Computed values

r2SCAN with half a core hole predicts that an O atom (neighbours Zn at 1.87 Å (which has 4 O), Zn at 1.87 Å (3 O), In at 2.05 Å (5 O); 2.54 Å from the defect) at an O vacancy (charge +2; the missing O was bonded to 1 In, 1 Ga and 1 Zn; nearest metals In at 2.1 Å, Zn at 2.2 Å, Ga at 2.4 Å, Zn at 2.9 Å and Zn at 3.0 Å) in am-InGaZnO4 (remark: such values missed their lab check; a learned potential made the glass) has an O K-edge onset energy relative to that of the same atom in the defect-free cell of -0.03 eV and an O K-edge XAS centroid shift vs. the same atom in the defect-free structure of -0.07 eV.